Simulation summary

At the HSE06 level, substitutional K on the Al site (K_{Al}) in luzonite Ga3AlAs4 (ordered alloy) shows a minimum K–As interatomic distance in charge state +1 of 2.93 Å, a distance of the K atom from the lattice site, charge +1 of 1.18 Å, a minimum K–As interatomic distance in charge state 0 of 2.84 Å, a distance of the K atom from the lattice site, charge 0 of 0.95 Å, a minimum K–As interatomic distance in charge state -1 of 2.78 Å and a distance of the K atom from the lattice site, charge -1 of 0.80 Å. At the ωB97M-V/SMD//B3LYP-D4 with no outer waters and a literature proton hydration energy level, the protolytic equilibrium [Al(C10H13N2O8)(H2O)] ⇌ H⁺ + [Al(C10H12N2O8)]⁻ + H2O in aqueous medium (ligand, in any protonation state: ethylenediaminetetraacetate) (remark: this method missed its lab check; the method's mean absolute error on like measurements is 4.1 log units) shows an acid ionization constant (pK_a) at 25 °C of -5.2 and a standard reaction free energy ΔG° at 25 °C of -29.4 kJ/mol. At the r2SCAN on HSE06 geometries level, substitutional vanadium on the Si site complexed with substitutional F on the C site in 4H-SiC (4H polytype, charge state +3, spin-1/2, kk configuration with the C and Si sites both quasi-cubic, near-C1 symmetry) shows a spin population summed over all C atoms of 0.02 electrons, a spin population summed over all F atoms of 0.00 electrons, a spin population summed over all Si atoms of 0.05 electrons and a spin population summed over all V atoms of 0.93 electrons. At the LDA level, AbC AcB-stacked ZrSSe on SnS2, with ZrSSe ordered Se-Zr-S from the bottom (stacking listed bottom to top, anions in uppercase, layers strained to a common in-plane lattice constant) (remark: not checked against measurements) shows a vdW gap d_vdW (atomic plane to atomic plane) of 2.902 Å, an electrostatic potential step Δφ across the slab (vacuum above minus below) of 178.3 mV, an interlayer shear mode (SM) frequency for rigid layers of 15.7 cm^-1 and an interlayer breathing mode frequency in the rigid-layer approximation of 35.6 cm^-1. According to r2SCAN ΔSCF on HSE06 geometries, a Si atom (bonded to 3 N at 1.71 to 1.80 Å and 1 Si at 2.26 Å; 2.3 Å from the defect's centre; 3.6 Å into the amorphous Si3N4 from the interface) at an N vacancy (charge -1; 3.2 Å into the amorphous Si3N4 from the interface) in a stack of Si3N4 on Si(001) (remark: atoms' shifts narrowly missed their lab check; one small model of the interface; the frozen core made Si's shifts 12% too large in test molecules; includes this model's interface dipole) has a Si 2p core-level binding-energy shift ΔEB from the average peak position inside the pristine silicon of 1.28 eV. At the LAK with a full core hole on r2SCAN geometries level, an O atom (neighbours Ga at 1.85 Å (which has 4 O), Zn at 1.97 Å (4 O), Zn at 2.01 Å (4 O), Zn at 2.03 Å (3 O); 3.35 Å from the defect) at an O vacancy (charge 0; the missing O was bonded to 4 Zn; nearest metals Zn at 1.5 Å, Zn at 1.7 Å, Zn at 2.4 Å, Zn at 2.9 Å and Zn at 3.0 Å) in a-GaZnO (Ga:Zn = 1:5) (remark: such values missed their lab check; a learned potential made the glass; includes a lasting rearrangement of the glass) shows an O K-edge onset energy relative to that of the same atom in the defect-free cell of -0.20 eV and a shift in the center of gravity of the O K-edge absorption relative to the same atom without the defect of -0.02 eV. At the PBEsol level, the band of the Hf-Cl stretch of Cl bonded to Hf (mixed with the Hf-O stretch of OH bonded to two Hf; one mode per cell) at the reacting site before the step O-H* + (O)2HfCl2* → (O)3HfCl* + HCl (earlier: HfCl4 binds at O-H and loses Cl as HCl, then the grafted group loses Cl as HCl to another O-H; one surface proton had also moved) on hydroxylated monoclinic HfO2(001) (bridging OH density 7.6 nm⁻²) (A_cell = 1.1 nm²) (remark: not checked against measurements; less sure, as it couples to atoms that were held) shows an infrared intensity per cell for polarization perpendicular to the surface of 15 km/mol. At the HSE06 level, Y on Al's site next to interstitial O in α-Al2O3 (R-3c) (charge -1, spin 1/2, about C1 symmetry, nucleus: Al with 6 O at 1.84 to 2.04 Å, 1.9 Å from the atom with the most spin) (remark: this charge is never the stable one) shows a ²⁷Al CQ of 5.20 MHz, a nuclear quadrupole coupling asymmetry η of 0.87, a net spin within the atom's Voronoi cell of -0.005 electrons, a PAW-sphere s spin population of the atom of -0.001 electrons, an integrated p spin density inside the atomic PAW sphere of -0.003 electrons and a d-orbital spin population in the atom's PAW sphere of -0.001 electrons. At the LAK on r2SCAN geometries level, wurtzite CdSe (P63mc) with I on 6.25% of the Se sites (1.1×10²¹ cm⁻³) (periodic array of neutral dopants, at the undoped r2SCAN+rVV10 lattice, no spin-orbit coupling) (remark: not checked against measurements) shows a change in VBM energy due to doping, with the host atom cores as reference of -0.045 eV, a spectral weight retained by the valence band edge of 89 %, an atom-projected weight of I at the valence band edge EV of 0.8 %, a dopant-induced CB edge shift (host-core reference) of -0.044 eV, a Bloch character retained by the conduction band edge of 98 % and an I-projected weight of the conduction-band edge of 1.6 %. According to rev-vdW-DF2, solid Cu(hfac)2(C4H4N2) (C4H4N2 has SMILES c1cncnc1) (molecules joined by long bonds, space group I41cd, 8 formula units per primitive cell) (remark: this method missed its lab check on differences between like compounds; this functional's sublimation energies depend on the pseudopotentials) has a sublimation energy at 0 K without ZPE of 138.2 kJ/mol, a Δ_subH at 298 K (approximated by static Δ_subE − 2RT) of 133.2 kJ/mol, an energy cost of breaking up the lattice into free molecules without geometry relaxation of 159.5 kJ/mol and a molecular relaxation energy (gas-phase minimum minus isolated molecule at its crystal geometry) of -21.3 kJ/mol. At the r2SCAN+rVV10//rev-vdW-DF2 level, the reaction AlCl3* → AlCl2* + Cl* on Al-terminated θ-CuAl2(001) precovered with 2.2 dmap per nm² (1.83 nm² cell, dmap: 1-dimethylamino-2-propoxide) (remark: the same calculation in rev-vdW-DF2 missed its lab check on clean surfaces' barriers; the surface itself rearranges; the layer rearranges into a higher form than its reference, and a lower one may exist) shows an energy barrier for the surface reaction from the adsorbed initial state of 0.58 eV. According to rev-vdW-DF2, CH3N(CH2)CH3* dissociation to CH3N(CH)CH3* + H* on the (110) face of Al-terminated D0₂₃ (ZrAl3-type) ZrAl3 (remark: this method missed its lab check) has an energy barrier for the surface reaction from the adsorbed initial state of 1.35 eV. At the r2SCAN+rVV10 on rescaled r2SCAN geometries level, an Ar interstitial (Ar_{i}) in Ni2Si (Pnma, orthorhombic) (another low site, Ar takes a site of Si and pushes that atom out, Ar next to 10 Ni and 1 Si, host Si/Ni displaced off the lattice sites, 0.21 Å from the nearest ideal Si site) (remark: not checked against measurements; the whole cell distorts with the interstitial, so it may depend much on the cell's size; the small cell strains the interstitial, raising its energy) shows a relative energy above the r2SCAN most stable site (Ar next to 9 Ni and 1 Si, host Si/Ni displaced off the lattice sites), without zero-point energy of 0.01 eV. At the r2SCAN+rVV10 with HSE06 band edges level, a Na interstitial (Na_{i}) in Al2SbAs (P-4m2, tetragonal) (ordered alloy) (remark: a lower state may be missing) shows a maximum stable charge state, q_max of 1 e and a lowest stable charge state of 0.00 e. According to PBEsol ΔSCF on HSE06 geometries, an O atom (bonded to 3 Zr at 2.12 to 2.26 Å; 4.5 Å from the defect's centre; 3.6 Å into the amorphous ZrO2 from the other interface) at an O vacancy (charge +2; 4.1 Å into the amorphous ZrO2 from the interface) in a stack of amorphous ZrO2 film on amorphous Al2O3 (remark: atoms' shifts narrowly missed their lab check; one small model of the interface; includes a wider rearrangement of the stack) has a defect-induced shift in the O 1s binding energy of the same atom of 0.32 eV, an O 1s chemical shift due to initial-state effects, relative to the same atom in the defect-free system of 0.39 eV and a screening part of the defect-induced O 1s core-level shift (same atom, with vs. without the defect) of -0.07 eV. At the HSE06 level, Zn_Hf point defect close to the interface of amorphous HfO2 on amorphous InGaZn4O7 (1.0 Å into amorphous HfO2 from interface 2, site bonded to 7 O, EF at the VBM of amorphous InGaZn4O7, vs hcp Zn and hcp Hf) (remark: one site in one model; includes a wider rearrangement of the stack; a hybrid's energy for a metal is a doubtful reference; not checked against measurements) shows a formation energy of the +1 charge state of 7.98 eV. According to r2SCAN, a Zn atom (bonded to 4 O; 2.53 Å from the defect) at an O vacancy holding two H (charge 0; as two H on metals; the missing O was bonded to 3 In; nearest metals In at 1.9 Å, In at 2.3 Å, In at 2.4 Å, Zn at 3.2 Å and Zn at 3.3 Å) in amorphous In-Zn oxide (In:Zn = 1:1) (remark: such values missed their lab check; a learned potential made the glass; includes a lasting rearrangement of the glass) has an electric quadrupole interaction constant C_Q(⁶⁷Zn) of 20.8 MHz and an asymmetry parameter of the nuclear quadrupole interaction of 0.73. According to r2SCAN+rVV10 on rescaled r2SCAN geometries, one Cl atom captured by the N monovacancy in Nb2N (P-31m, trigonal) (energetically preferred site on the N sublattice) (remark: not checked against measurements; the lowest interstitial has a host atom off its site, which may take a high barrier to reach; in the undisturbed crystal it would dissolve less, bind to vacancies more strongly and perhaps move faster) has a common logarithm of the vacancy content per matrix atom that puts half of the Cl in Cl–vacancy complexes at 100 °C of -31.1, a common logarithm of the vacancy content per matrix atom that puts half of the Cl in Cl–vacancy complexes at 400 °C of -17.1 and a common logarithm of the vacancy content per matrix atom that puts half of the Cl in Cl–vacancy complexes at 800 °C of -10.7. According to DD-r2SCAN, the C-C pair (C_{Si}–C_{O}) in quartz (SiO2) (P3221, trigonal) (ground-state configuration in each charge state) (remark: depends on the cell's size; not checked against measurements) has a pressure coefficient of ε(+1/0) − EV of 99 meV/GPa and a shift per unit pressure of the (+1/0) trap depth measured from the conduction band edge, EC − ET of 30 meV/GPa. At the HSE06 level, the Si-Nb pair (Si_{Zr}–Nb_{Zr}) in m-ZrO2 (ground-state configuration in each charge state) (remark: the supercell may bias an open shell's anisotropy; its two charges lie on unlike sites or axes; not checked against measurements) shows an ε(0/-1) − E_VBM at ΔV/V = -1.5% (hydrostatic) of 4.536 eV, an ε(0/-1) − E_VBM at ΔV/V = +1.5% (hydrostatic) of 4.433 eV, a Fermi level above EV at which the stable charge state changes between 0 and -1, with -2% biaxial strain in the (001) plane of 4.701 eV, a Fermi level above EV at which the stable charge state changes between 0 and -1, with +2% biaxial strain in the (001) plane of 4.302 eV, a CTL (0/-1) referenced to the valence band edge at -1% strain, uniaxial loading along [100] of 4.511 eV and a CTL (0/-1) referenced to the valence band edge at +1% strain, uniaxial loading along [100] of 4.440 eV. According to HSE06 ΔSCF on r2SCAN+rVV10 geometries, a surface O atom (bonded to 3 In, and to Si of the adsorbate; 0.2 Å above the adsorbate-free surface's top heavy atom) beside reacted SiH2I2 (split into H2ISi (on O) and I (on In)) on clean In2O3(111) (bixbyite, space group Ia-3) (adsorbed at a surface density of 0.56 × 10¹⁴ per cm²) (remark: its lab check passed, but had no case like this; other products may be lower) has an O 1s core ionization energy (relative to the vacuum level of the surface with no adsorbate, calibrated using one experimental peak) of 536.65 eV and a XPS chemical shift of O 1s from the substrate component of 1.75 eV. According to PBEsol, vacancy-compensated Ca-doped Pca2₁ ZrO2, Ca on 6.25% of cation sites and vacancies on 3.12% of O sites ((001)-oriented film at +2% epitaxial strain, biaxial, one Zr30Ca2O62 special quasirandom structure, uniform switching in which polar layers become spacers and vice versa) (remark: the same calculation in r2SCAN+rVV10 missed its lab check; the polar phase is strongly distorted; real films switch at far lower fields) has a theoretical intrinsic coercivity from the steepest slope of the polarization-reversal path, forward of 4.2 MV/cm and an intrinsic coercive field from the maximum slope of the switching path, backward of 2.0 MV/cm. According to r2SCAN with HSE06 band edges, substitutional As on the Ta site (As_{Ta}) in B-Ta2O5 (remark: a further charge may be stable) has a maximum stable charge state, q_max of 1 e. At the HSE06 on r2SCAN+rVV10 geometries level, w-Al0.75Sc0.25N with mutually compensating cation and nitrogen vacancies (2.08% and 2.08% of the respective sublattices) (zero pressure, single Al35Sc12N47 SQS realization, lowest switching path found with all atoms free to move independently, 48 f.u.) shows a calculated E_gap (at the transition state) of 2.80 eV.